Calculated properties

Compound, Symmetry, Functional, Theoretical bandgap [eV], experiment
Au, Cmcm, PBEsol+SOC, 0.00, "Au (phase not stated): band gap 0 eV (a metal, no gap)"